Computed values

amorphous InGaZnO4, O atom (bonded to 2 In and 2 Ga; 2.99 Å from the defect) at an O vacancy holding two H (charge +2; as one H on metal and a hydroxyl; the missing O was bonded to 2 In, 1 Ga and 1 Zn; nearest metals Ga at 2.0 Å, In at 2.2 Å, Zn at 2.5 Å, In at 2.5 Å and Zn at 3.2 Å) by HSE06 on r2SCAN geometries (remark: such values missed their lab check; a learned potential made the glass) => quadrupole coupling C_Q of ¹⁷O -2.19 MHz